First-principles data

ωB97X-D3(BJ) predicts that gaseous TaO2(OH) (name: hydroxodioxotantalum) has a Hirshfeld charge on Ta of 1.03 e, a net Hirshfeld charge on each monatomic O ligand of the central Ta of -0.44 e and a charge on the hydroxy group from Hirshfeld population analysis of -0.16 e.

ωB97X-D3(BJ) predicts that gaseous Ta(OEt)3 (name: triethoxotantalum) has a Hirshfeld charge on Ta of 0.37 e and a Hirshfeld charge on each ethoxo ligand of -0.12 e.

ωB97X-D3(BJ) gives gaseous TaF4Cl⁺ (doublet, cation of: chlorotetrafluorotantalum) a Hirshfeld charge on Ta of 1.17 e, a minimum Hirshfeld charge on a single F atom of -0.13 e, a most positive fluorine Hirshfeld atomic charge of -0.11 e, a Hirshfeld charge on Cl of 0.32 e, a spin population (Hirshfeld) of the tantalum atom of 0.01 and a lowest Hirshfeld spin population on a single F atom of 0.00.

ωB97X-D3(BJ) gives gaseous TaO(NH2)3⁺ (doublet, cation of: triamidooxotantalum) a Hirshfeld charge on Ta of 0.89 e, a Hirshfeld charge on O of -0.34 e, a minimum q_Hirshfeld among the NH₂ ligands of 0.03 e, a most positive Hirshfeld partial charge on a single amido (NH₂) ligand of 0.39 e, a spin population (Hirshfeld) of the tantalum atom of -0.04 and a spin population (Hirshfeld) of the oxygen atom of 0.00.

ωB97X-D3(BJ) predicts that gaseous Ta(OMe)4 (name: tetramethoxotantalum) has a Hirshfeld charge on Ta of 0.71 e, a least positive Hirshfeld partial charge on a methoxide ligand of -0.19 e, a max. Hirshfeld charge per OMe ligand of -0.17 e, a spin population (Hirshfeld) of the tantalum atom of 0.85 and a spin population per OMe ligand (Hirshfeld) of 0.04.

ωB97X-D3(BJ) predicts that gaseous TaOBr⁻ (doublet, anion of: bromooxotantalum) has a Hirshfeld charge on Ta of -0.13 e, a Hirshfeld charge on O of -0.49 e, a Hirshfeld charge on Br of -0.38 e, a spin population (Hirshfeld) of the tantalum atom of 0.99, a spin population (Hirshfeld) of the oxygen atom of -0.02 and a spin population (Hirshfeld) of the bromine atom of 0.03.

ωB97X-D3(BJ) gives gaseous TaOBr (name: bromooxotantalum) (remark: a ground state's spin is unsure) a Hirshfeld charge on Ta of 0.56 e, a Hirshfeld charge on O of -0.38 e, a Hirshfeld charge on Br of -0.17 e, a spin population (Hirshfeld) of the tantalum atom of 1.94, a spin population (Hirshfeld) of the oxygen atom of -0.01 and a spin population (Hirshfeld) of the bromine atom of 0.07.

ωB97X-D3(BJ) gives gaseous TaH3⁻ (quartet, anion of: tantalum trihydride) a Hirshfeld charge on Ta of -0.25 e, a Hirshfeld atomic charge of each H of -0.25 e, a spin population (Hirshfeld) of the tantalum atom of 2.85 and a Hirshfeld N_α − N_β for each H atom of 0.05.